Crystal; Space group; Case; Method; Remark; Result
Ge1 O4 Te1; #65; -; r²SCAN+rVV10; -; computed lowest direct bandgap 1.906 eV
ZrNbCN; P4/mmm; -1.5% uniaxial strain along [001]; vdW-DF-cx; without LO-TO splitting; highest optical phonon frequency at Γ 591 cm⁻¹
Hf3 O8 Ti1; #38; -; DFT (LDA); -; computed lowest direct bandgap 2.838 eV
tetragonal double perovskite Sr₂CdWO₆; #87; at 10 GPa; LAK; -; computed lowest direct bandgap 3.675 eV